Calculated properties

CuInSSe [P3m1], Pb substituting for In, 1 in 9 by SevenNet-0 (machine-learned potential) -> substitution energy 0.47 eV
cubic nickel disilicide [Fm-3m, cubic], manganese incorporated on the nickel sublattice (Mn_Ni), site fraction 1/8 by GGA-PBE -> substitution energy -0.24 eV
TaMoN2 [P-3m1], Sn substituting for Mo (site 1 of 2), 1 in 8 by r²SCAN -> substitution energy 4.40 eV
hexagonal Ga2 In1 N3 [P6_3mc, hexagonal], titanium incorporated on the indium sublattice (Ti_In), site fraction 1/6 by RPBE (remark: doubtful: it includes the strain energy of another functional's geometry) -> substitution energy -3.28 eV
tetragonal lanthanum [I4/mmm, tetragonal], substitutional zirconium (Zr_La), site fraction 1/36 by PET-OMAD-S (machine-learned potential) (remark: doubtful: it relaxed to a cell whose proportions differ from the given one's by over 8%) -> substitution energy -0.98 eV
Ba2ZrTiO6 [Fm-3m], Sr substituting for Ba, 1 in 8 by GGA-PBEsol -> substitution energy 0.13 eV
Ga2Al2P3Sb [R3m], Te substituting for Sb, 1 in 4 by PET-MAD-S 1.6 (machine-learned potential) -> substitution energy -0.54 eV
tetragonal Ge4 Mo3 Si4 W1 [P4mm, tetragonal], bismuth incorporated on the silicon sublattice (Bi_Si) (next to 3 Ge, 3 Mo, 2 Si and 2 W), site fraction 1/8 by WC (remark: doubtful: it includes the strain energy of another functional's geometry) -> substitution energy 3.26 eV
tetragonal Al5 Cd2 [I4/mmm, tetragonal], silver incorporated on the cadmium sublattice (Ag_Cd), site fraction 1/10 by PET-OMat-S (machine-learned potential) -> substitution energy -0.33 eV
hexagonal Nb4 Se8 V1 [P6_3/mmc, hexagonal], phosphorus incorporated on the selenium sublattice (P_Se) (3-fold site), site fraction 1/16 by PET-OMat-S (machine-learned potential) -> substitution energy 1.27 eV
tetragonal Os2 Si2 Th1 [I4/mmm, tetragonal], ruthenium incorporated on the osmium sublattice (Ru_Os), site fraction 1/10 by r²SCAN -> substitution energy -0.45 eV
rhombohedral ordered Ge0.5Si2.5N4 [R-3m, rhombohedral], indium incorporated on the silicon sublattice (In_Si) (4-fold site), site fraction 1/20 by SevenNet-0 (machine-learned potential) -> substitution energy 3.93 eV
monoclinic Ge2 N4 Si1 [Pm, monoclinic], oxygen incorporated on the nitrogen sublattice (O_N) (site 4 of 8), site fraction 1/16 by MACE-MPA-0 (machine-learned potential) -> substitution energy -1.91 eV
GaAl3O6 [Cm], F substituting for O (site 1 of 6), 1 in 18 by r²SCAN+D3(BJ) (remark: doubtful: it includes the strain energy of another functional's geometry) -> substitution energy 2.56 eV
LiNbO3-type magnesium metasilicate, fluorine incorporated on the oxygen sublattice (F_O), site fraction 1/24 by SevenNet-0 (machine-learned potential) -> substitution energy 1.18 eV
β-gallium selenide [P6_3/mmc, hexagonal], iodine incorporated on the selenium sublattice (I_Se), 1-in-16 doping, with +2.4% equibiaxial strain parallel to (0001) by PBEsol+D3(BJ) (remark: doubtful: it includes the strain energy of another functional's geometry) -> substitution energy 0.57 eV